DFT results

| Formula | Theory | Remark | Γex per path for step descent at 25 °C [s⁻¹] | Γex per path for step descent at 100 °C [s⁻¹] | Γex per path for step descent at 250 °C [s⁻¹] | Γex per path for step descent at 400 °C [s⁻¹] |
|---|---|---|---|---|---|---|
| one Ni adatom at the triangular-microfaceted B step of the Pt(111) surface | transition-state theory on r2SCAN+rVV10 with PBEsol's prefactor | this method missed its lab check on barriers; the slab's magnetism may be an artefact; the prefactor is assumed, and may be tenfold off | 300 | 31000 | 6e+06 | 1.1e+08 |